According to RPBE at r²SCAN's lattice, N_P–V_P in InP (defect charge +1, C1 point symmetry) (remark: the structure may be metastable in r2SCAN) has a bond length N-In (the shortest at the defect, 64-site cell, one k-point) of 2.176 Å.

At the optB88-vdW//rev-vdW-DF2 level, the reaction Ru(acac)2(CO)2* → Ru(CH3C(O)CC(CH3)O)(acac)(CO)2* + H* on Al-terminated RuAl(100) precovered with 1.9 acac per nm² (1.61 nm² cell, acac: acetylacetonate) (remark: the same calculation in rev-vdW-DF2 missed its lab check on clean surfaces' barriers; an adsorbed state may be short-lived) shows an activation barrier from the adsorbed reactant of 0.72 eV.

At the r²SCAN with semicore states level, an O atom (bonded to 1 Ga and 3 Zn at 1.92 to 2.12 Å) in amorphous Ga-Zn-O with Ga:Zn = 2:1 (sample 5, generated by quenching, no defect introduced) (remark: such values missed their lab check; a learned potential made the glass) shows a quadrupole coupling C_Q of ¹⁷O of -1.35 MHz.

According to RPBE on r²SCAN geometries, solute Pd atoms in Nb [Im-3m, cubic] (remark: the same calculation in r2SCAN missed its lab check) has an equilibrium activation energy of diffusion as an interstitial, from its most stable site of 3.49 eV.

According to ωB97M-V/SMD//B3LYP-D4, the intermediate in the aqueous cleavage of the B-O bond of BF2-OSi(OH)3 (a cluster model of borosilicate glass) by H3PO4 (3 further explicit waters, etchant at 1 mol/L, associative path; at this point: adduct) has a B-O Wiberg bond order (bond to the leaving group) of 0.81, an intrinsic atomic orbital charge on the central B of 1.00 e and an intrinsic atomic orbital charge on the leaving O of -0.92 e.

According to DFT (LDA), perovskite-type NaTaO3 ((001) thin film at a biaxial misfit strain of +2%, Amm2 symmetry, a ≤ b in pseudocubic notation) (remark: the same calculation in PBEsol on the r2SCAN+rVV10 structure missed its lab check; its symmetry isn't settled) has an optical permittivity along a of 5.26, an optical permittivity along b of 5.33 and an optical permittivity along c of 5.26.

At the PBEsol on r²SCAN geometries level, the recoil ejection of Hf from the surface of amorphous HfO2 initially with 6.7 OH per nm², after 1.7 per nm² of the OH were replaced with Cl (outward kick perpendicular to the surface on the Hf atom (6 Hf-O plus 1 Hf-Cl surface bonds, 3.57 Å below the top atom), 1.19 nm² supercell at 0 K) (remark: not checked against measurements; a learned potential made the glass) shows a frozen-atom removal energy (to take neutral Hf far away with every atom frozen) of 24.70 eV.

According to r²SCAN+rVV10//rev-vdW-DF2, the reaction Co(CH2CHCH2)(CO)3(g) + 2 SiCl4(g) + 3 H2(g) → CoSi2(s) + 3/2 C2H2(g) + 3 CO(g) + 8 HCl(g) (remark: this method missed its lab check, putting depositions too far uphill) has an electronic reaction energy of 11.17 eV, a reaction free energy with each gas at 1 bar (200 °C) of 6.07 eV, a reaction free energy with each gas at 1 bar (300 °C) of 5.10 eV and a reaction free energy with each gas at 1 bar (400 °C) of 4.14 eV.

At the HSE06 ΔSCF level, a Hf atom (bonded to 6 O at 1.94 to 2.56 Å; 2.5 Å from the defect's centre; 1.3 Å into the orthorhombic Hf0.5Zr0.5O2 from the interface) at an O vacancy (charge 0; 3.0 Å into the orthorhombic Hf0.5Zr0.5O2 from the interface) in a stack of interface model of orthorhombic Hf0.5Zr0.5O2(100) on a-SiO2 (remark: atoms' shifts narrowly missed their lab check; one small model of the interface; the alloy is an ordered stand-in; the frozen core made Hf's shifts 21% too large in test molecules) shows a core-level Hf 4f binding-energy shift (relative to the mean line inside the orthorhombic Hf0.5Zr0.5O2 without the defect) of -0.77 eV.

According to transition-state theory with Eckart tunneling on ωB97M-V//ωB97X-D3(BJ), the metathesis reaction IrCl(CO)3 + SiH2Cl2 → IrH(CO)3 + SiHCl3 in the gas phase (remark: not checked against measurements) has a log10 of the reaction probability per collision (100 °C, high-pressure limit) of -9.6, a log10 of the reaction probability per collision (200 °C, high-pressure limit) of -8.9, a log10 of the reaction probability per collision (300 °C, high-pressure limit) of -8.4 and a log10 of the reaction probability per collision (400 °C, high-pressure limit) of -8.0.

According to r²SCAN with HSE06 band edges, Na on Al's site in Ga3AlP4 [P-43m] (an ordered alloy, in the growth that favours it most, with chemical potentials relative to the elements of -0.71 eV for Na and -1.18 eV for Al) (remark: an unsure finite-size correction; not checked against measurements) has a formation energy with Fermi level at valence band top (charge +4) of 3.26 eV.

According to HSE06 on r²SCAN geometries, an O atom (bonded to 1 Ga and 2 Zn; 2.86 Å from the defect) at an O vacancy holding one H (charge +1; as H on metal; the missing O was bonded to 1 Ga and 2 Zn; nearest metals Zn at 1.8 Å, Ga at 1.8 Å, Ga at 2.8 Å, Zn at 2.9 Å and Zn at 3.4 Å) in amorphous In-Ga-Zn oxide (In:Ga:Zn = 1:3:6) (remark: such values missed their lab check; a learned potential made the glass) has a quadrupole coupling C_Q of ¹⁷O of -3.70 MHz.